Computed values

crystal & case & method & remark & molybdenum 3d5/2 electron binding energy below the Fermi level after calibration against a single experimental peak [eV] & E$_B$(Mo 3d5/2) − E$_B$(substrate Mo 3d5/2) [eV] \\
\hline
bare Mo(110) & surface Mo atom (bonded to 10 Mo, and to Si of the adsorbate; level with the adsorbate-free surface's top heavy atom; one of 2 alike) beside reacted Si(nPr)Cl3 (split into C3H7Si (on Mo) and 3 × Cl (on Mo)), coverage 0.89 per nm² & PBEsol ΔSCF on r²SCAN+rVV10 geometries & its lab check passed, but had no case like this; other products may be lower & 227.57 & -0.32 \\